Calculated properties

BiSbSeTe2, 2D form by hybrid DFT (HSE06) -> ionization energy 5.54 eV
Si3N4, (0001) film, about 7 Å thick by DFT-PBE -> ionization energy 5.77 eV
hcp Ru [P63/mmc] by DFT (LDA) -> density of electronic states g(E) within roughly 0.2 eV on either side of the Fermi level 0.804 states/eV per atom, average Fermi velocity 6.733 10⁵ m/s
Si3H, neutral Si monovacancy (site 3 of 3) in a sheet, 32-atom host supercell by RPBE -> work function 4.61 eV
Pb3S2Se [P-3m1] by PW91 -> calculated Eg^dir 0.273 eV
Rb2TeBrCl5 [I4mm] by MACE-MPA-0 (machine-learned potential) (remark: doubtful: the cell and its end members may not have kept one structure) -> excess enthalpy over a mechanical mixture of Fm-3m Rb2TeCl6 and Fm-3m Rb2TeBr6 1.826 meV/atom
HfSSe, 2D form by DFT (r2SCAN) (remark: doubtful) -> electron affinity (EA) 5.00 eV
SnIr3O8 [P2/m], neutral interstitial H atom, 24-atom host supercell by DFT-PBEsol -> density of electronic states g(E) within roughly 0.4 eV on either side of the Fermi level 0.359 states/eV per atom
zinc telluride [F-43m], Ag atom occupying a Zn lattice site, sublattice concentration 1/16 by DFT-PBE -> lattice parameter a 6.187 Å, mean dopant–neighbour distance over the 4 closest atoms 2.759 Å, change in average atomic volume 0.375 %
WTiAs2 [Imm2], neutral As monovacancy (next to 2 Ti and 4 W), biaxial ε∥ = +1% on (010) ≡ {100}_tet, 36 atoms/cell, μi from the pure elements by MACE-MPA-0 (machine-learned potential) -> formation energy E_f 2.98 eV
Nb3TaN4 [P-6m2] by DFT-PBEsol -> density of electronic states g(E) within roughly 0.4 eV on either side of the Fermi level 0.114 states/eV per atom
GeSb2Se2Te2 [R3m], Bi atom occupying a Te lattice site (next to 3 Sb), sublattice concentration 1/8 by rev-vdW-DF2 -> calculated widest band gap in the vicinity of the Fermi level 0.226 eV, calculated HOMO-LUMO gap 0.000 eV
InPdAu3Sn3 [Pm], Sb substituting for Sn (next to 3 Au, 2 Pd and 2 Sn), 8.33% Sb by DFT-PBEsol (remark: doubtful: the cells may differ in a second way, such as a distortion that only some of them made, so their differences needn't come from the stated change) -> density of electronic states g(E) within roughly 0.4 eV on either side of the Fermi level 0.365 states/eV per atom
α-lithium aluminum oxide(11-20), 5.6 Å thick layer by PBE0@PBE -> ionization energy 7.62 eV
HfZrO4 [I41/a], (110) surface, 7.1 Å film by DFT (r2SCAN) -> calculated Eg^dir 4.149 eV
MoNbN2 [P-3m1], In atom occupying a Mo lattice site, sublattice concentration 1/8 by SevenNet-l3i5 (machine-learned potential) -> substitution energy E_sub 0.66 eV